{"formula": "ZnO", "case": "nearest-neighbor Si_Zn–V_Zn pair, charge +2, spin 1, about Cs symmetry, nucleus: Zn with 4 O at 1.94 to 2.00 Å, 2.0 Å from the atom with the most spin, mean of 2 alike, the higher in isotropic coupling's size of 2 such", "xc": "HSE06 hybrid DFT", "remark": "the isotropic part lacks core polarization", "principal component of A(⁶⁷Zn) with the smallest absolute value [MHz]": -8.89, "intermediate-magnitude principal value of the ⁶⁷Zn hyperfine tensor [MHz]": -9.39, "⁶⁷Zn principal hyperfine coupling constant (largest in magnitude) [MHz]": -12.2}